## Si-substituted rutile TiO2 (1 Si_Ti per 8-f.u. cell), (101) thin film commensurately strained to RuO2, film space group P-1
HSE06 on r2SCAN+rVV10 geometries results
remark: not checked against measurements
theoretical band gap: 3.45 eV

## zinc blende GaN with Ca on 4.17% of the cation sites and Ti on 4.17% of the cation sites, stress-free, one quasi-random Ga44Ca2Ti2N48 cell
DFT (r2SCAN) results
remark: the same calculation in HSE06 missed its lab check
theoretical band gap (counting any defect levels): 1.74 eV

## CuI (copper(I) iodide) [P63mc]
rev-vdW-DF2 results
remark: on a k-mesh that can miss the band edges
theoretical band gap: 1.54 eV
measured: CuI (F-43m): band gap 2.95 eV (298 K)

## Ge-substituted anatase TiO2 (7 Ge on Ti sites per 8 formula units), SG P-42m, 1 SQS cell, unstressed
DD-PBE0 on r2SCAN+rVV10 geometries results
remark: not checked against measurements
theoretical band gap: 5.39 eV

## Al0.67Sc0.33N in the NaCl (B1) structure containing 8.33% lutetium on the metal sites, zero external stress, random alloy modelled by one Al28Sc16Lu4N48 SQS
DFT (PBEsol) results
remark: the same calculation in HSE06 missed its lab check
theoretical band gap (counting any defect levels): 0.83 eV

## polar orthorhombic (Pca21) ZrO2 with Mg on 3.12% of the cation sites and compensating vacancies on 1.56% of the O sites, (111) film at +3% biaxial strain, one quasi-random Zr31MgO63 cell
r2SCAN+rVV10 results
remark: not checked against measurements; the polar phase is strongly distorted
theoretical band gap (counting any defect levels): 4.08 eV

## zinc blende AlN with Ca on 8.33% of the cation sites and Ge on 8.33% of the cation sites, stress-free, one quasi-random Al40Ca4Ge4N48 cell
HSE06 on r2SCAN+rVV10 geometries results
remark: this method missed its lab check
theoretical band gap (counting any defect levels): 3.45 eV

## antipolar orthorhombic Pbca ZrO2 with a lead cation fraction of 3.12% and a compensating oxygen-vacancy concentration of 1.56% of O sites, zero external stress, random alloy modelled by one Zr31PbO63 SQS
DFT (r2SCAN) results
remark: not checked against measurements
theoretical band gap (counting any defect levels): 3.45 eV

## MoF5 (molybdenum pentafluoride) [C2/m]
r2SCAN+rVV10//rev-vdW-DF2 results
remark: has imaginary modes; open d shells are described poorly without a U; on a k-mesh that can miss the band edges
theoretical band gap: 0.80 eV

## layered hexagonal GaN doped with 16.7 cat% B, held flat, 0% biaxial strain relative to the wurtzite phase's (0001) plane, one Ga40B8N48 SQS cell
HSE06 on r2SCAN+rVV10 geometries results
remark: this method missed its lab check
theoretical band gap (counting any defect levels): 3.24 eV

## layered hexagonal (held flat) GaN with In on 50% of the cation sites, stress-free, one quasi-random Ga24In24N48 cell
DFT-LDA results
remark: the same calculation in HSE06 missed its lab check
theoretical band gap (counting any defect levels): 0.70 eV

## monoclinic (P21/c) HfO2 with Ce on 6.25% of the cation sites, clamped to the polar phase's (111) plane at +3% biaxial strain, in its own lowest orientation, one quasi-random Hf30Ce2O64 cell
HSE06 on r2SCAN+rVV10 geometries results
remark: not checked against measurements
theoretical band gap (counting any defect levels): 4.18 eV

## wurtzite GaN alloyed with La at 4.17% of the cation sites, zero external stress, random alloy modelled by one Ga46La2N48 SQS
hybrid DFT (HSE06) results
remark: this method missed its lab check
theoretical band gap (counting any defect levels): 3.09 eV

## rock salt Al0.67Sc0.33N with La on 16.7% of the cation sites, stress-free, one quasi-random Al24Sc16La8N48 cell
HSE06 on r2SCAN+rVV10 geometries results
remark: this method missed its lab check
theoretical band gap (counting any defect levels): 2.22 eV

## yttrium-doped Hf0.5Zr0.5O2 in the polar Pca2_1 phase, Y on 6.25% of cation sites with compensating V_O on 1.56% of O sites, on a (111) polar-phase template at -1% epitaxial strain, in its own energetically favored orientation, one Hf15Zr15Y2O63 quasirandom configuration
DFT-LDA results
remark: not checked against measurements
theoretical band gap (counting any defect levels): 3.34 eV

## gallium-doped Hf0.5Zr0.5O2 in the polar Pca2_1 phase, Ga on 6.25% of cation sites with compensating V_O on 1.56% of O sites, on a (001) polar-phase template at +3% epitaxial strain, in its own energetically favored orientation, one Hf15Zr15Ga2O63 quasirandom configuration
r2SCAN+rVV10 results
remark: not checked against measurements
theoretical band gap (counting any defect levels): 3.93 eV

## anatase TiO2 with 2 P for Ti and 2 N for O in 8 formula units, lowest arrangement found, stress-free, space group P21
DFT (PBEsol) results
remark: not checked against measurements
theoretical band gap: 1.84 eV

## Na/Al co-substituted wurtzite ZnO with cation-site fractions of 8.33% Na and 8.33% Al, zero external stress, random alloy modelled by one Zn40Na4Al4O48 SQS
DFT (PBEsol) results
remark: the same calculation in HSE06 missed its lab check
theoretical band gap (counting any defect levels): 0.71 eV

## Zr-substituted perovskite SrTiO3 (1 Zr on Ti sites per 4 formula units), P1 phase, (001) film, biaxial strain of 0%
DFT (PBEsol) results
remark: not checked against measurements; for one orientation of the dopants
theoretical band gap: 2.39 eV

## oxygen-deficient, yttrium-doped ZrO2 in the tetragonal P42/nmc structure (compensating vacancies on 3.12% of O sites, dopants on 12.5% of cation sites and filling one by one the adjacent cation layers stacked along b of the polar cell), no applied stress or strain, modeled with a Zr28Y4O62 cell
DFT (PBEsol) results
remark: not checked against measurements; the tetragonal cell is distorted, and is tetragonal only on average
theoretical band gap (counting any defect levels): 3.87 eV

## monoclinic Hf0.5Zr0.5O2, space group P21/c, anion-doped with nitrogen (9.38% of anion sites) and containing 4.69% compensating oxygen vacancies, zero external stress, random alloy modelled by one Hf16Zr16O55N6 SQS
HSE06 on r2SCAN+rVV10 geometries results
remark: not checked against measurements
theoretical band gap (counting any defect levels): 4.65 eV

## anion-doped polar o-Hf0.5Zr0.5O2 with 3.12% of the anion sites occupied by N and 1.56% of the O sites vacant as charge compensation, zero external stress, random alloy modelled by one Hf16Zr16O61N2 SQS
HSE06 on r2SCAN+rVV10 geometries results
remark: not checked against measurements
theoretical band gap (counting any defect levels): 4.65 eV

## Sr-doped tetragonal (P42/nmc) HfO2 with Sr on 3.12% of cation sites and compensating vacancies on 1.56% of O sites, on a (111) polar-phase template at +3% epitaxial strain, in its own energetically favored orientation, one Hf31SrO63 quasirandom configuration
DFT (PBEsol) results
remark: not checked against measurements; the tetragonal cell is distorted, and is tetragonal only on average
theoretical band gap (counting any defect levels): 4.08 eV

## Al0.75Sc0.25N in the NaCl (B1) structure containing 12.5% gadolinium on the metal sites, zero external stress, random alloy modelled by one Al30Sc12Gd6N48 SQS
r2SCAN+rVV10 results
remark: the same calculation in HSE06 missed its lab check; 4f levels left out
theoretical band gap (counting any defect levels): 1.32 eV